We ran MACE-MPA-0 (machine-learned potential) on intermetallic Pd$_2$Ni$_2$AgIn$_5$ (space group P3m1) and found that its lowest zone-center optical phonon frequency (negative if imaginary) is 48.09 cm⁻¹.
When In2HfO5 (space group Cmcm) is calculated with MACE-MPA-0+D3(BJ) (machine-learned potential), the lowest zone-center optical phonon frequency (negative if imaginary) is 71.16 cm⁻¹.
We ran GGA-PBEsol on Cs$_2$PtF$_4$Cl$_2$ (space group I4/mmm) and found that its lowest zone-center optical phonon frequency (negative if imaginary) is 29.35 cm⁻¹, its mean high-frequency relative permittivity is 2.837 and its mean long-wavelength refractive index is 1.685.
When HfRhAs (hafnium rhodium arsenide) (space group Pnma) is calculated with GGA-PBEsol, the lowest zone-center optical phonon frequency (negative if imaginary) is 81.14 cm⁻¹.
We ran GGA-PBEsol on intermetallic RuCo$_5$Ni (space group R3m) and found that its lowest zone-center optical phonon frequency (negative if imaginary) is 69.48 cm⁻¹.
When intermetallic Ir$_7$Rh$_2$ (space group P$\bar{3}$1m) is calculated with PET-MAD-S 1.6 (machine-learned potential), the lowest zone-center optical phonon frequency (negative if imaginary) is 81.66 cm⁻¹.
We ran GGA-PBEsol on intermetallic Ta$_2$Co$_3$Au$_2$ (space group R$\bar{3}$m) and found that its lowest zone-center optical phonon frequency (negative if imaginary) is 86.55 cm⁻¹.
When K$_2$TiBr$_4$I$_2$ (space group C2/m) is calculated with PET-OMat-S (machine-learned potential), the lowest zone-center optical phonon frequency (negative if imaginary) is -26.64 cm⁻¹.